Computed values

Calculations on the O_{N}-H_{i} complex in h-boron nitride [#194] (expt. lattice, q = 0, sym. Cs) with r2SCAN meta-GGA yield a H-B bond distance at the defect site of 1.190 Å, an interatomic distance d_O–B from the defect O, averaged over 2 adjacent B atoms of 1.437 Å and a total spin moment m_spin of 0 μB.